First-principles data

| compound | space group | system | functional | remark | result |
|---|---|---|---|---|---|
| monoclinic gallium(III) oxide | - | gallium-site zinc neighboring gallium-site silicon, charge +1, at a 4-fold site of Ga, C1 symmetry, local vibrational mode: the 3rd highest of 4, mainly a stretch of O-Si | HSE06 at r²SCAN's lattice | its lab check passed, but had no case like this | vibrational frequency in the harmonic approximation 873 cm^-1 |
| antiparallel bilayer of CdI2-type ZnBr2 on GaSe sliding from AbbA BaC to AbbA CbA stacking | - | atomic planes listed from the bottom, A/B/C for anions, layers strained to share one in-plane unit cell | HSE06-D3(BJ) on r²SCAN+rVV10 geometries | not checked against measurements | change in the potential step ΔV = V(vacuum above) − V(vacuum below) 12.4 mV; switchable 2D polarization (half the absolute change in out-of-plane dipole moment per unit area) 0.055 pC/m |
| pre-reaction complex of the gas-phase ligand exchange MoO2Cl2 + In(CH3)3 → MoO2(CH3)Cl + In(CH3)2Cl | - | singlet state | ωB97M-V//ωB97X-D3(BJ) | not checked against measurements | H(298 K) − ΣH(free reactants, 298 K) -24.9 kJ mol⁻¹ |
| amorphous-phase HfSiO4 | - | reaction Si-O + H2S → Si-SH + H-O of one molecule with one Si-O bond, one 1.61 Å site chosen for low transition-state and product energies, attacked Si having 4 O nearest neighbours, leaving O having 1 Si and 1 Hf, at an angle of 137° to the bond | rev-vdW-DF2 on r²SCAN+rVV10 geometries | barely checked against measurements; a learned potential made the glass; other bonds change too; probably about 0.2 eV too low, to judge by coupled cluster on molecules; the search is unsure in glasses with a metal; the highest of 2 saddles; the attacked bond doesn't fully break; a higher saddle may lie on the way | TS energy (relative to the isolated molecule and bare glass) 0.09 eV |
| AlN (P63mc) with Se on 1.39% of the N sites (6.7×10²⁰ cm⁻³) | - | periodic array of neutral dopants, at the undoped r2SCAN lattice, site symmetry m, no spin-orbit coupling | TASK on r²SCAN geometries | not checked against measurements | doped-to-undoped conduction band velocity ratio at the filling level for one electron per dopant, corrected for supercell band folding 0.89; spectral weight retained by the unfolded CB at the energy that one electron per dopant would fill it to 76 %; Se-derived fraction of the conduction band (CB) at the nominal Fermi level for one electron per impurity 1.2 %; replaced-atom character of the undoped conduction band at the energy corresponding to a filling of one electron per dopant 0.8 % |
| Al-As bond breaking by acid hydrolysis (H3O⁺, aqueous) in the Al(OH)2(H2O)-AsH2 cluster model of AlAs | - | 3 further explicit H2O molecules, [etchant] 1 M, other than the lowest path found, hydrolysis pathway | ωB97M-V/SMD//B3LYP-D4 | this method missed its lab check; the metal has fewer neighbors than in many solids, so may react far more easily than its film; the metal may hold too few waters; ωB97M-V's barriers on metals are below measured ones | effective activation Gibbs energy at 25 °C (maximum rise above the lowest preceding minimum, reactants included) 51.2 kJ mol⁻¹ |
| amorphous indium gallium zinc oxide with an atomic ratio of In:Ga:Zn = 5:1:6 | - | O atom (bonded to 1 In, 1 Ga and 2 Zn; 3.53 Å from the defect) at an O vacancy holding two H (charge 0; as two H on metals; the missing O was bonded to 4 Zn; nearest metals Zn at 1.9 Å, Zn at 1.9 Å, Zn at 1.9 Å, Zn at 2.2 Å and Ga at 3.5 Å) | LAK on r²SCAN geometries | such values missed their lab check; a learned potential made the glass | electric quadrupole coupling constant C_Q of the O-17 nucleus -3.66 MHz |
| fluorinated α-phase Al2O3(0001) with 10.2 F per square nanometre | - | ligand transfer F* + BCl3 → Cl* + BFCl2, which hands Cl to a top Al atom (originally bonded to 2 O and 2 F; already with 2 Cl in place of as many F), in-plane supercell area: 1.37 nm2 | ωB97M-V//r²SCAN+rVV10 | not checked against measurements; the ligand ends on another atom; the starting surface has a lower form | ΔE_r from isolated reactants to desorbed products -0.45 eV |
| reconstructed F-terminated a-SiO2 surface | - | one impact of a neutral 50 eV Ar atom, incident at 30° from the normal, on a line that passes 1.22 Å from F at the top and 0.88 Å from O 3.1 Å below the top, slab at 0 K, depths below the host's highest atom, negative above it | r²SCAN molecular dynamics | one trajectory, not a mean; a learned potential made the glass | kinetic energy (KE) of the substrate atoms at a simulation time of 0.8 fs 0.00 eV; kinetic energy (KE) of the substrate atoms at a simulation time of 5 fs 0.00 eV; kinetic energy (KE) of the substrate atoms at a simulation time of 9.2 fs 0.02 eV; kinetic energy (KE) of the substrate atoms at a simulation time of 13.5 fs 0.62 eV; kinetic energy (KE) of the substrate atoms at a simulation time of 18.2 fs 3.97 eV; kinetic energy (KE) of the substrate atoms at a simulation time of 23 fs 5.79 eV |
| Pca2₁ ZrO2 with 3.12% Zn on cation sites, compensated by vacancies on 1.56% of O sites | - | ε = 0% (biaxial), (111) film, Zr31ZnO63 SQS supercell, uniform P reversal along the tetragonal-mediated path | PBEsol | the same calculation in r2SCAN+rVV10 missed its lab check; real films switch at far lower fields | intrinsic coercive field from the maximum slope of the switching path, forward 8.4 MV/cm; intrinsic coercive field from the maximum slope of the switching path, backward 6.8 MV/cm |
| non-crystalline Ga-Zn oxide of metal composition Ga:Zn = 1:1 | - | Ga atom (with a share of the trapped electrons; neighbours O at 1.94, 1.95, 2.03 and 2.05 Å; nearest metal Ga at 2.47 Å; 2.64 Å from the defect) at interstitial H (charge -1; as a hydroxyl; nearest metals Zn at 2.4 Å, Zn at 2.5 Å, Ga at 2.6 Å, Zn at 2.7 Å and Ga at 2.9 Å) | r2SCAN | such values missed their lab check; a learned potential made the glass; metals trap two of the electrons | ⁷¹Ga quadrupole coupling constant (C_Q) -27.2 MHz; asymmetry η_Q of the quadrupole coupling tensor 0.64 |
| cation-deficient rocksalt ZnO with 4.17% Al and 2.08% compensating vacancies on the cation sublattice | - | unstressed, disorder represented by a single Zn45Al2O48 quasirandom cell | r²SCAN+rVV10 | this method missed its lab check | ΔE relative to wurtzite 124.8 meV per formula unit |
| AbbA BcA stacking of SnSSe (Se-Sn-S, bottom to top) on GaSe | - | atomic planes listed from the bottom, A/B/C for anions, layers strained to share one in-plane unit cell | HSE06 on r²SCAN+rVV10 geometries | not checked against measurements | calculated bandgap 1.37 eV |
| freestanding ZrO2 membrane with (-111) faces and 6 cation layers, derived from the monoclinic P21/c polymorph | - | 2×1, bare, 1 Si for Zr per cell (89 Å²), dopants in the topmost cation layer | r²SCAN+rVV10 | not checked against measurements | average bond-vector distortion on doping, cation layer 1 counted from the dopant side 0.40 Å; average bond-vector distortion on doping, cation layer 2 counted from the dopant side 0.10 Å; average bond-vector distortion on doping, cation layer 3 counted from the dopant side 0.05 Å; average bond-vector distortion on doping, cation layer 4 counted from the dopant side 0.02 Å; average bond-vector distortion on doping, cation layer 5 counted from the dopant side 0.01 Å; average bond-vector distortion on doping, cation layer 6 counted from the dopant side 0.01 Å |
| acetic acid adsorbed on AlN(10-10), with one F on each top Al and one H on each top N | - | undissociated, 1.08 molecules/nm² | ωB97M-V//r²SCAN+rVV10 | not checked against measurements | ΔE_ads (negative means binding) -0.90 eV |
| 3C-SiC (F-43m) with S on 6.25% of the Si sites (3.0×10²¹ cm⁻³) | - | periodic array of neutral dopants, at the undoped r2SCAN lattice, site symmetry 3m, no spin-orbit coupling | HSE06 on r²SCAN geometries | not checked against measurements; another form is close in energy, and other methods may prefer it | VBM energy of the doped crystal relative to the pristine VBM, after alignment at the host cores -0.094 eV; VBM spectral weight 83 %; S contribution to the valence band maximum 3.6 % |
| Zr-doped PbTiO3 perovskite (6 Zr replacing Ti per 8 f.u.) | - | single SQS, fully relaxed, space group Cc, pseudocubic a ≤ b ≤ c | PBEsol | the same calculation in r2SCAN+rVV10 missed its lab check; the cell is polar, so this may be a frozen ferroelectric's response | soft TO mode frequency for E ∥ a 71 cm^-1; soft-mode frequency along the b axis 71 cm^-1; soft TO mode frequency for E ∥ c 80 cm^-1; a-axis soft-mode contribution normalized to the a-axis ionic dielectric constant 0.31; soft-mode dielectric strength normalised to the sum over all polar phonons (E ∥ b) 0.31; soft-mode share of the c-axis lattice permittivity 0.14 |
| HfO2 | - | recoiling Hf atom, monoclinic baddeleyite structure, axes a < b < c, β = 99°, bonded to 7 O, 192-atom cell at 0 K, kicked about 3° off the line of one of its bonds, away from that neighbour, 16° from pointing at a bonded neighbour, 68° from the c axis, on a line that passes 0.6 Å from the O atom 2.1 Å ahead, one trajectory after a recoil of 61.6 eV | PBEsol on r²SCAN geometries | not checked against measurements | stored defect energy after relaxation 8.81 eV |
| amorphous In-Ga oxide (In:Ga = 2:1) | - | O atom (neighbours Ga at 1.86 Å (which has 4 O), In at 2.16 Å (6 O), In at 2.16 Å (6 O)), defect-free, quenched sample 1, rearranged to a lower form, 1 eV broadening, energy scale calibrated to ZnO's measured peak | r²SCAN with a full core hole | such values missed their lab check; a learned potential made the glass | O K-edge XANES peak energy (peak 5 of 5) 546.5 eV |
| Cu_2 cluster on NH2/H-terminated Si(100)-(2×1) (one NH2 and one H per dimer, all NH2 on the same side of the dimer row) | - | without surface reaction | PBEsol | the same calculation in r2SCAN+rVV10 missed its lab check; may include a change of the surface itself; an atom lies within the surface; rests on an intact structure that is metastable against reacting with the surface; the heaped form may be barely stable, or a saddle | energy of the heaped or upright form relative to the flat-lying form 0.44 eV |
| the reactant complex of the gas-phase protolysis Ni(Me-amd)2 + HCOOH → Ni(Me-amd)(HCOO) + HMe-amd | - | singlet; HMe-amd: N,N'-dimethylacetamidine, Me-amd: N,N'-dimethylacetamidinate | r²SCAN-D4//ωB97X-D3(BJ) | not checked against measurements | H(298 K) − ΣH(free reactants, 298 K) -58.7 kJ mol⁻¹ |
| non-crystalline Ga-Zn oxide of metal composition Ga:Zn = 1:2 | - | O atom (bonded to 1 Ga and 3 Zn; 3.68 Å from the defect) at interstitial H (charge -1; as H on metal; nearest metals Zn at 1.7 Å, Ga at 1.8 Å, Ga at 2.7 Å, Zn at 2.8 Å and Zn at 3.0 Å) | LAK on r²SCAN geometries | such values missed their lab check; a learned potential made the glass; usually not the lowest form at this charge; includes a lasting rearrangement of the glass | electric quadrupole coupling constant C_Q of the O-17 nucleus -2.58 MHz |
| aqueous cleavage of the Si-O bond of Si(OH)3-OAs(OH)2 (a cluster model of arsenic-doped oxide) by HF with H3PO4 | - | associative mechanism, 3 additional explicit waters, preformed etchant complex at 1 mol/L | ωB97M-V/C-PCM//B3LYP-D4 | this method missed its lab check | reactant-complex free energy at 25 °C, referenced to the free reactants 22.3 kJ mol⁻¹; Gibbs free energy of the first transition state (Si-F bond formation and H transfer) relative to the separated reactants at 25 °C 53.9 kJ mol⁻¹; Gibbs energy change from the separated reactants to the first intermediate (adduct) at 25 °C 23.7 kJ mol⁻¹; ΔG(separated reactants → TS2) at 25 °C (H transfer) 32.1 kJ mol⁻¹; ΔG(IM2) relative to isolated reactants (adduct, T = 25 °C) 28.9 kJ mol⁻¹; ΔG(separated reactants → Si-O cleavage TS3) at 25 °C 45.7 kJ mol⁻¹ |
| Pca2₁ ZrO2 with 6.25% Lu on cation sites, compensated by vacancies on 1.56% of O sites | - | (001) film, +2% biaxial strain, Zr30Lu2O63 SQS cell, homogeneous polarization switching with polar and spacer layers interchanged | HSE06 on r²SCAN+rVV10 geometries | - | calculated bandgap (at the transition state) 4.98 eV |
| HfB2 | P6/mmm | Mn migration by the vacancy mechanism, on Hf's site, paired with a vacancy of Hf | RPBE on r²SCAN geometries | the same calculation in r2SCAN missed its lab check; may not be converged with the cell's size | Q at fixed vacancy concentration 5.16 eV |
| cleavage of the In–O bond of In(OH)2(H2O)–OSi(OH)3, a molecular model of indium silicate, by HF together with H3O⁺ in water | - | route starting with metal binding of the new group, in 1 M pre-associated etchant with 3 extra explicit solvent waters | ωB97M-V/SMD//B3LYP-D4 | this method missed its lab check; includes the metal's uptake of water; the metal may hold too few waters; forms with a further bridge, which can be much lower, were left out | reactant-complex free energy at 25 °C, referenced to the free reactants -100.7 kJ mol⁻¹; G_rel of the 1st TS (forming In–F bond, 25 °C, zero at separated reactants) -81.5 kJ mol⁻¹; Gibbs free energy at 25 °C of intermediate Int1 (after the metal binds a new ligand other than water, before bond cleavage) referenced to the infinitely separated reactants -110.6 kJ mol⁻¹; ΔG(TS2, 2 H transfers) vs. separated reactants at 25 °C -84.4 kJ mol⁻¹; ΔG of the second intermediate vs. separated reactants (bond intact, new ligand other than H2O on the metal, 25 °C) -90.1 kJ mol⁻¹; ΔG(separated reactants → In-O cleavage TS3) at 25 °C -71.8 kJ mol⁻¹ |
| Al3Ti | I4/mmm | free-standing 3.21 nm thick (001) film, D022 structure, 15 atomic layers, both faces Al-terminated, 300 K, current along [110] | PBEsol on rescaled r²SCAN geometries | not checked against measurements | ballistic conductance per unit width G/W 15.4 G₀/nm; Sharvin conductance per unit cross section G_Sh/A 0.372 ×10¹⁵ S/m²; per-area ballistic conductance ratio (G/A)/(G/A)_bulk 0.759; conductivity normalised by its bulk value at the same constant τ 0.593 |
| SrF2(111) | - | reaction Sr* + 2 F* + Hdmae(g) → Sr vacancy + SrF(dmae)(g) + HF(g) (dmae = 2-dimethylaminoethoxide) at a top Sr atom (originally bonded to 7 F), 1.29 nm² cell | ωB97M-V//r²SCAN+rVV10 | r2SCAN+rVV10 missed its lab check on which materials etch | overall reaction energy, normalized per atom removed 7.16 eV |
| the reaction SiH4* + F* → SiH3* + HF* on Si-terminated Mo3Si(110) precovered with 17.7 F per nm² | - | 1.35 nm² cell | harmonic transition-state theory on r²SCAN+rVV10//rev-vdW-DF2 | the same calculation in rev-vdW-DF2 missed its lab check on clean surfaces' barriers; the surface itself rearranges; it may split as it lands; the layer rearranges into a higher form than its reference, and a lower one may exist; only an estimate, as no saddle converged | 200 °C forward rate constant per site at unit coverages, log10(k/s⁻¹) -16.7; 300 °C forward rate constant per site at unit coverages, log10(k/s⁻¹) -11.7; 400 °C forward rate constant per site at unit coverages, log10(k/s⁻¹) -8.1 |
| (100) surface of TiN, initially bare, with 11.2 oxygen atoms added per square nanometer | - | recoil ejection of Ti from the surface, Ti given 23.52 eV along the outward surface normal, 1 Ti-N and 4 Ti-O bonds to the rest of the surface, Δz = 0.42 Å below the highest atom, 0.71 nm² cell, 0 K, single run | r²SCAN molecular dynamics | - | force on titanium directed back towards the surface at 53.42 fs 1.60 eV/Å; force on titanium directed back towards the surface at 66.7 fs 1.61 eV/Å; force on titanium directed back towards the surface at 81.44 fs 0.93 eV/Å; force on titanium directed back towards the surface at 94.71 fs 0.61 eV/Å; force on titanium directed back towards the surface at 111.42 fs 0.48 eV/Å |
| Co_Rh at the Σ3 (112)[1-10] STGB in CsCl-type RhAl | - | one solute per 0.87 nm² of boundary area | RPBE | not checked against measurements | Rice-Wang change in work of separation per solute atom, solute at its most stable site on either fracture surface (negative if embrittling) 0.04 eV |
| V_O–2H complex near the HfO2/Si(001) interface | - | located 1.1 Å into the amorphous HfO2 film from interface 1, the upper (001) silicon surface | TASK | one site in one model; shallow levels aren't counted | stable defect charge at E_F − E_V = 0, with E_V that of Si 2 e; most stable charge state for a Fermi level at the Si conduction-band edge 0.00 e |